half-Heusler SnNiTi (No. 216), +2.25% isotropic strain within the (001) plane
functional: DFT (LDA)
calculated energy band gap: 0.35 eV

FeCoPdRh (Pmmm)
functional: LAK
net spin moment: 1.59 μB per atom

L12 AgPt3, +1.5% isotropic strain within the (110) plane
functional: PET-OMat-S (machine-learned potential)
lowest optical phonon frequency at Γ (imaginary shown as negative): 103.3 cm⁻¹

strontium titanium manganese oxide (Sr2TiMnO6) (No. 123), under 4 GPa pressure
functional: DFT-PBEsol
remark: not the ground state
largest local spin magnetic moment μ_spin: 2.568 Bohr magnetons